ZnMn3C2 (#194) by HSE06 -> DOS near E_F (about ±0.4 eV) 0.281 states/eV per atom, spin polarization P close to the Fermi level 0.72 %, largest single-site spin moment (m_max) 3.053 μB
Ga2Ba3 (#127) by HSE06 -> DOS near E_F (about ±0.4 eV) 0.939 states/eV per atom
Ga4PtRh3Sr2 (#115), neutral rhodium-site vacancy (V(Rh)) (5-fold site), 30-atom simulation cell by PBEsol -> DOS near E_F (about ±0.4 eV) 0.449 states/eV per atom
Ga10AgLa2 (#12) by HISS -> DOS near E_F (about ±0.4 eV) 0.230 states/eV per atom
Hf4Zr2TiN7 (R3m), C substituting for N (site 4 of 7), 4.76% C by PBEsol -> DOS near E_F (about ±0.4 eV) 0.312 states/eV per atom
rock-salt ZrC (Fm-3m) by AM05 -> DOS near E_F (about ±0.4 eV) 0.161 states/eV per atom
Pd2AuBi4 (R-3m), neutral Pd-on-Au antisite, 28-atom cell by rev-vdW-DF2 -> DOS near E_F (about ±0.4 eV) 0.456 states/eV per atom
SnGaIr2Sr (#129) by HSE06 -> DOS near E_F (about ±0.4 eV) 0.339 states/eV per atom
δ-WN, boron incorporated on the nitrogen sublattice (B(N)), B doping level: 12.5% by WC -> DOS near E_F (about ±0.4 eV) 0.442 states/eV per atom
Al4FeSc2Si2 (#139), neutral interstitial argon atom (Ar(i)), 36-atom simulation cell by HSE06 -> DOS near E_F (about ±0.4 eV) 0.294 states/eV per atom
Y5SiSe5 (P-1), neutral Y vacancy (site 2 of 3), 33-atom cell by PBEsol (remark: doubtful: it relaxed to a cell whose proportions differ from the given one's by over 8%) -> DOS near E_F (about ±0.4 eV) 0.163 states/eV per atom
Zr3Hf4C2N5 (#107), phosphorus incorporated on the nitrogen sublattice (P(N)) (site 5 of 5), P doping level: 10% by BEEF-vdW -> DOS near E_F (about ±0.4 eV) 0.284 states/eV per atom
SnNiNb (#194), antimony incorporated on the tin sublattice (Sb(Sn)), substitution level 1/12 by r2SCAN -> DOS near E_F (about ±0.4 eV) 0.793 states/eV per atom
RhIr3Cr12 (#202) by PBEsol -> DOS near E_F (about ±0.4 eV) 1.373 states/eV per atom, energy of mixing ΔE_mix (reference states: Cr3Ir and Cr3Rh, both in space group Pm-3n) -0.544 meV atom⁻¹
RuCoNiAl (I-4m2), neutral Co vacancy, 32-atom cell by HSE06 -> DOS near E_F (about ±0.4 eV) 0.310 states/eV per atom, spin polarization P close to the Fermi level -3.77 %, net μ_spin per cell 29.51 μB, largest single-site spin moment (m_max) 2.221 μB
CsCl-type CaPd (Pm-3m) by r2SCAN+SOC -> DOS near E_F (about ±0.4 eV) 0.350 states/eV per atom
Mo3TiSe7Te (#1) by HISS -> DOS near E_F (about ±0.4 eV) 0.206 states/eV per atom
La4AsTe3 (R-3m), neutral Te vacancy (site 2 of 2), 32-atom cell by r2SCAN+SOC -> DOS near E_F (about ±0.4 eV) 0.591 states/eV per atom
L12 Ni3Ge, antimony incorporated on the nickel sublattice (Sb(Ni)), Sb doping level: 16.7% by optB88-vdW -> DOS near E_F (about ±0.4 eV) 0.607 states/eV per atom
TiMo3Se2Te6 (P3m1), Cl substituting for Te (site 1 of 6), 1 in 18 by HSE06 (remark: doubtful: a missing or small moment may come from starting with too little spin, or none) -> DOS near E_F (about ±0.4 eV) 0.303 states/eV per atom
ordered LaIn0.5Ga0.5 (#123), tin incorporated on the gallium sublattice (Sn(Ga)), substitution level 1/8 by r2SCAN -> DOS near E_F (about ±0.4 eV) 0.594 states/eV per atom
Ti2S3 (#148) by HSE12s -> DOS near E_F (about ±0.4 eV) 0.371 states/eV per atom
ZnAu3Y4 (#123), neutral zinc-site vacancy (V(Zn)), 32-atom simulation cell by BEEF-vdW -> DOS near E_F (about ±0.4 eV) 0.817 states/eV per atom
AgCu6 (R-3) by r2SCAN+SOC -> DOS near E_F (about ±0.4 eV) 0.287 states/eV per atom
Ga2CoTi6 (#189), manganese incorporated on the titanium sublattice (Mn(Ti)) (14-fold site), Mn doping level: 8.33% by HSE06 -> DOS near E_F (about ±0.4 eV) 0.572 states/eV per atom, spin polarization P close to the Fermi level 14.83 %, largest single-site spin moment (m_max) 4.092 μB
Pt3RuZr2Si4 (#115), tantalum incorporated on the zirconium sublattice (Ta(Zr)), substitution level 1/8 by HSE03 -> DOS near E_F (about ±0.4 eV) 0.246 states/eV per atom
Sr2IrNiO6 (I4/m), K substituting for Sr, 1 in 8 by PBEsol (remark: doubtful: the moment doesn't fit the electron count, so bands are partly filled on this k-mesh) -> DOS near E_F (about ±0.4 eV) 0.567 states/eV per atom, spin polarization P close to the Fermi level 6.08 %, net μ_spin per cell 18.21 μB, largest single-site spin moment (m_max) 1.655 μB
Ta3ZrC4 (#47) by mBEEF -> DOS near E_F (about ±0.4 eV) 0.308 states/eV per atom
Pt2NiZn (P4/mmm) by r2SCAN+rVV10 -> DOS near E_F (about ±0.4 eV) 0.878 states/eV per atom
ordered PtS0.5Se1.5 (#156), bromine incorporated on the selenium sublattice (Br(Se)) (site 1 of 3), Br doping level: 3.7% by SCAN -> DOS near E_F (about ±0.4 eV) 0.258 states/eV per atom
SnSi4C (#8) by MS2 -> DOS near E_F (about ±0.4 eV) 0.104 states/eV per atom
Sc5SbTe4 (I4/m), neutral Te vacancy, 30-atom cell by r2SCAN -> DOS near E_F (about ±0.4 eV) 0.630 states/eV per atom